First-principles data

## TaVN2 (P-6m2), (11-20) surface, 5.7 Å film
r²SCAN results
remark: doubtful: it includes the strain energy of another functional's geometry
surface energy: 3.07 J/m2

## α-Bi, (11-20) surface plane, 9.0 Å slab
PBEsol results
surface energy: 0.43 J/m2
measured: Bi (phase not stated): mean surface energy 0.55 J/m² (523 K, approximate value)

## CaPd2Si2 (I4/mmm), (100) surface plane, 4.2 Å slab
LDA results
surface energy: 1.53 J/m2

## MgSc2Ga2 (P4/mbm), (100) surface plane, 10.9 Å slab
MACE-MPA-0 (machine-learned potential) results
surface energy: 1.44 J/m2

## HfZrO4 (P2_1), (100) surface plane, 15.1 Å slab
SevenNet-l3i5+D3(BJ) (machine-learned potential) results
surface energy: 1.87 J/m2

## BeAlB (F-43m), (110) surface plane, 7.0 Å slab
PBE+D3(BJ) results
remark: doubtful: it includes the strain energy of another functional's geometry
surface energy: 2.26 J/m2

## ε-Ti2N, (100) surface plane, 12.4 Å slab
PBE results
surface energy: 2.77 J/m2

## Cu, (111) surface plane, 12.4 Å slab
PBE results
remark: doubtful: it includes the strain energy of another functional's geometry
surface energy: 1.24 J/m2
measured: Cu (fcc, Fm-3m): mean surface energy 1.75 J/m²

## half-Heusler MgNiBi (F-43m), (110) surface plane, 11.1 Å slab
r²SCAN results
remark: doubtful: it includes the strain energy of another functional's geometry
surface energy: 0.90 J/m2

## NbMnB2 (Amm2), (010) surface plane, 9.6 Å slab
PBE results
surface energy: 3.33 J/m2

## LaSO (Cmce), (110) surface, 8.0 Å film
SevenNet-0 (machine-learned potential) results
surface energy: 0.73 J/m2

## Co4Pt2Ni (C2/m), (100) surface, 4.2 Å film
optB88-vdW results
remark: doubtful: it includes the strain energy of another functional's geometry
surface energy: 2.43 J/m2

## PdNiGeSi (Pmn2_1), (100) surface plane, 5.0 Å slab
r²SCAN results
remark: doubtful: it includes the strain energy of another functional's geometry
surface energy: 1.30 J/m2

## hexagonal Na3Bi (P63/mmc), (0001) surface, 14.4 Å film
PBEsol results
surface energy: 0.27 J/m2

## HfTaNbC3 (Imm2), (010) surface, 6.7 Å film
PBE results
remark: doubtful: it includes the strain energy of another functional's geometry
surface energy: 1.61 J/m2

## HfTi2N3 (P-3m1), (10-10) surface plane, 10.7 Å slab
PBE results
surface energy: 2.46 J/m2

## Mg2Zn4S3Te3 (Cm), (010) surface plane, 12.4 Å slab
r²SCAN results
surface energy: 0.17 J/m2

## cristobalite-like GeSe2 (I-42d), (110) surface, 10.2 Å film
PBE results
remark: doubtful: it includes the strain energy of another functional's geometry
surface energy: 0.41 J/m2

## Sc2GaN3 (Cmc2_1), (100) surface plane, 10.7 Å slab
PET-OMat-S (machine-learned potential) results
surface energy: 1.41 J/m2

## TaNbP2 (Pc), (010) surface plane, 9.4 Å slab
PET-OMat-S (machine-learned potential) results
surface energy: 2.23 J/m2

## ZnSiN2 (R-3m), (11-20) surface plane, 8.5 Å slab
LDA results
remark: doubtful: it includes the strain energy of another functional's geometry
surface energy: 2.76 J/m2

## Au3AgIn (P3m1), (11-20) surface plane, 6.9 Å slab
PBEsol results
remark: doubtful: it includes the strain energy of another functional's geometry
surface energy: 0.86 J/m2

## InGaP2 (P3m1), (11-20) surface, 6.1 Å film
PBEsol results
remark: doubtful: it includes the strain energy of another functional's geometry
surface energy: 0.69 J/m2

## FePt2Ni (Pmmm), (110) surface plane, 6.5 Å slab
EAM (force field) results
surface energy: 2.42 J/m2